First-principles data

Formula; Space group; System; Theory; Remark; Result
Mo(110) surface with a 1/2 ML (2×1) oxygen overlayer in threefold sites; -; "surface Mo atom (bonded to H, O and 10 Mo; 1.1 Å below the adsorbate-free surface's top heavy atom) beside intact adsorbed SiH3(NMe2), coverage 0.89 per nm²"; r2SCAN on r2SCAN+rVV10 geometries; at best metastable, as a reacted form is lower; "net Bader charge of the molybdenum atom in the ground state 0.44 e; final-state Bader charge of Mo, including the core-hole charge -0.01 e"
Mo_i in amorphous As2Se3; -; charge 0, mean over cells' lowest sites; r²SCAN; "a learned potential made the glass; the guest binds to a flaw of the glass in some cells"; "QB(Mo) 1.12 e; net magnetic moment (spin) 0.0 μB"
Ta4N5; #87; Mo_i migration; r²SCAN; -; "net Bader charge of the Mo atom in the transition state 1.17 e; transition-state molybdenum magnetic moment 0 μB; transition-state relaxation volume 16.1 Å³; d_min(Mo-N) at the TS 2.12 Å; d_min(Mo-Ta) at the TS 2.72 Å"
molybdenite (MoS2); #194; niobium-vacancy pair (Nb_Mo–V_S), 2H polytype, at the measured lattice, charge -1; r²SCAN; the vacancy's electrons may be shared out unevenly; "q_Bader(Mo) averaged over 2 atoms 2.5 Å from the defect center 1.02 e; q_Bader(S) averaged over 2 atoms 2.5 Å from the defect center -0.72 e; net Bader charge of one sulfur atom located 2.6 Å from the centre of the defect -0.74 e; q_Bader(S) averaged over 2 atoms 3.3 Å from the defect center -0.67 e; q_Bader(Mo) averaged over 2 atoms 3.4 Å from the defect center 1.21 e; q_Bader(S) averaged over 2 atoms 3.4 Å from the defect center -0.69 e"